Calculated properties

gaseous AlMeEt, name: ethyl(methyl)aluminium / binary-encounter-Bethe (BEB) theory on Hartree-Fock orbitals with an ωB97M-V threshold (remark: not checked against measurements) / 50 eV total electron ionisation (EI) cross-section: 12.1 Å² / 70 eV total electron ionisation (EI) cross-section: 12.4 Å² / 100 eV total electron ionisation (EI) cross-section: 11.7 Å² / 200 eV total electron ionisation (EI) cross-section: 8.89 Å² / 500 eV total electron ionisation (EI) cross-section: 5.05 Å² / 1000 eV total electron ionisation (EI) cross-section: 3.02 Å²